Simulation summary

amorphous Ga-Zn oxide (Ga:Zn = 1:1), Ga atom (with a share of the trapped electrons; neighbours O at 1.87, 1.94 and 2.11 Å; nearest metal Zn at 2.39 Å; 1.45 Å from the defect) at an O vacancy (charge 0; the missing O was bonded to 1 Ga and 2 Zn; nearest metals Ga at 1.4 Å, Zn at 1.6 Å, Zn at 2.2 Å, Ga at 3.1 Å and Ga at 3.5 Å); LAK on r2SCAN geometries (remark: such values missed their lab check; a learned potential made the glass); quadrupole interaction constant C_Q of the ⁷¹Ga nucleus -39.0 MHz; EFG asymmetry parameter η 0.83
saddle point of the gas-phase WF<sub>6</sub> + CH<sub>3</sub>CH(CH<sub>3</sub>)OH → W(CH<sub>3</sub>CH(CH<sub>3</sub>)O)F<sub>5</sub> + HF protolysis step, reaction path with 2S+1 = 1; ωB97X-D3(BJ); modulus of the imaginary frequency ω‡ 358 cm^-1; q<sub>Hirshfeld</sub> (first reactant fragment) -0.15 e
wurtzite Ga<sub>0.75</sub>Sc<sub>0.25</sub>N alloyed with B at 8.33% of the cation sites, σ = 0, monodomain, single SQS configuration, Ga<sub>32</sub>Sc<sub>12</sub>B<sub>4</sub>N<sub>48</sub>; DFT-PBEsol (remark: not checked against measurements); e33 piezoelectric coefficient 1.55 C/m²; e31 piezoelectric coefficient -0.39 C/m²; e15 piezoelectric coefficient -0.25 C/m²; piezoelectric stress constant e<sub>31</sub>,f of a clamped thin film -1.06 C/m²
one Y atom on free-standing monolayer 1T-TiS2 with two S vacancies, one in each face and as close as they can be, where it lands, in a periodic sheet of 46 atoms; r2SCAN+rVV10; vacuum level on the atom's side minus Fermi level 4.74 eV
AlF_ads on ruthenium (0001); detailed balance with unit sticking on RPBE//rev-vdW-DF2 (remark: the same calculation in rev-vdW-DF2 missed its lab check on binding energies); log10 of the rate constant for desorption in s⁻¹ at 200 °C -10.8; log10 of the rate constant for desorption in s⁻¹ at 300 °C -6.2; log10 of the rate constant for desorption in s⁻¹ at 400 °C -3.0
SiBr(CH<sub>3</sub>)<sub>3</sub>* dissociation to Si(CH<sub>3</sub>)<sub>3</sub>* + Br* at the (110) surface of molybdenum; harmonic transition-state theory on RPBE//rev-vdW-DF2 (remark: the reactant is unbound in this method, so this means little); log10 k<sub>f</sub>(200 °C) in s⁻¹ 7.9; log10 k<sub>f</sub>(300 °C) in s⁻¹ 8.7; log10 k<sub>f</sub>(400 °C) in s⁻¹ 9.2
3C-SiC [F-43m], Cr on Si's site, charge +2, no free-carrier scattering, 1e20 defects/cm³; r2SCAN + T-matrix and Boltzmann transport (remark: this method missed its lab check on dopants that give free carriers; the defect's scattering is probably a little low); mode-averaged phonon-defect scattering rate at 2 THz with only the interatomic force constants (IFCs) perturbed 0.12 ns⁻¹; mode-averaged phonon-defect scattering rate at 3 THz with only the interatomic force constants (IFCs) perturbed 0.62 ns⁻¹; mode-averaged phonon-defect scattering rate at 4 THz with only the interatomic force constants (IFCs) perturbed 1.9 ns⁻¹; mode-averaged phonon-defect scattering rate at 6 THz with only the interatomic force constants (IFCs) perturbed 8.5 ns⁻¹; mode-averaged phonon-defect scattering rate at 8 THz with only the interatomic force constants (IFCs) perturbed 24 ns⁻¹; mode-averaged phonon-defect scattering rate at 12 THz with only the interatomic force constants (IFCs) perturbed 63 ns⁻¹
wurtzite ZnO [P63mc], P on Zn's site, charge +3, no free-carrier scattering, 1e20 defects/cm³, averaged over directions; HSE06 (partly with r2SCAN force constants) + T-matrix and Boltzmann transport (remark: the same calculation in r2SCAN missed its lab check on dopants that give free carriers; the defect's scattering is probably a little low); lattice thermal conductivity at 300 K with defect scattering from force-constant changes only 23.9 W/mK
CH<sub>3</sub>NCH<sub>2</sub> on the Al/Ni-terminated (110) surface of NiAl; optB88-vdW//rev-vdW-DF2 (remark: the same calculation in rev-vdW-DF2 missed its lab check on binding energies); harmonic ΔG<sub>ads</sub> at 200 °C, 10 Pa 0.18 eV; harmonic ΔG<sub>ads</sub> at 300 °C, 10 Pa 0.46 eV; harmonic ΔG<sub>ads</sub> at 400 °C, 10 Pa 0.73 eV
reduced-density amorphous InGaZnO<sub>4</sub> (ρ = 5.53 g cm⁻³), Ga atom (bonded to 4 O; 3.85 Å from the defect) (the lower in coupling of 2 such) at interstitial H (charge -1; as a hydroxyl; nearest metals Ga at 2.4 Å, Ga at 2.5 Å, Zn at 2.5 Å, Zn at 2.7 Å and In at 2.9 Å); DFT-r2SCAN (remark: such values missed their lab check; a learned potential made the glass; metals trap two of the electrons, and in HSE06 such forms are almost never as stable as charge +1; includes a lasting rearrangement of the glass); quadrupole interaction constant C_Q of the ⁷¹Ga nucleus 12.4 MHz; EFG asymmetry parameter η 0.19
H at the coincidence interface of Rh(111) with N-terminated TiN(111), one solute atom per 1.00 nm², matched at 16:13 surface cells, rotated by 13.9°, TiN strained by -0.4% and -0.4%; DFT-r2SCAN (remark: this method missed its lab check; an idealized interface, with no sites tried inside the TiN; the host has moments that may be an artifact); change in Griffith work of interfacial separation per solute atom (Rice-Wang, negative if embrittling), solute on the TiN fracture surface -1.52 eV; areal change in work of separation caused by the solute (negative if embrittling), solute on the TiN fracture surface -0.24 J m⁻²
homogeneous gas-phase protolytic reaction between TaBr<sub>5</sub> and CH<sub>3</sub>OH producing Ta(CH<sub>3</sub>O)Br<sub>4</sub> and HBr; ωB97M-V//ωB97X-D3(BJ) (remark: this method missed its lab check on transition metals' reaction enthalpies); ΔH<sub>r</sub>(T = 298 K) -47.9 kJ mol⁻¹; free enthalpy of reaction Δ<sub>r</sub>G at 100 °C and 1 bar -49.7 kJ mol⁻¹; free enthalpy of reaction Δ<sub>r</sub>G at 200 °C and 1 bar -49.9 kJ mol⁻¹; free enthalpy of reaction Δ<sub>r</sub>G at 300 °C and 1 bar -50.2 kJ mol⁻¹; free enthalpy of reaction Δ<sub>r</sub>G at 400 °C and 1 bar -50.5 kJ mol⁻¹